{"formula": "CoNi2P", "sg": "I-4", "xc": "r2SCAN+rVV10", "atomic volume [A^3/atom]": 10.6}